DFT results

r²SCAN+rVV10 gives a vacuum-separated ZrO2 (011) slab containing 8 cation planes and constructed from the non-centrosymmetric orthorhombic structure (space group Pca2_1) (c as the polar axis, negative surface decorated with H⁺ and positive surface with OH⁻, 1 of each per 1×2 cell of area 76 Å²) (remark: not checked against measurements) a mean Bader charge of the cations in cation layer 1 from the face the polarization points toward of 2.63 e, a mean Bader charge of the cations in cation layer 2 from the face the polarization points toward of 2.66 e, a mean Bader charge of the cations in cation layer 3 from the face the polarization points toward of 2.67 e, a mean Bader charge of the cations in cation layer 4 from the face the polarization points toward of 2.68 e, a mean Bader charge of the cations in cation layer 5 from the face the polarization points toward of 2.68 e and a mean Bader charge of the cations in cation layer 6 from the face the polarization points toward of 2.67 e.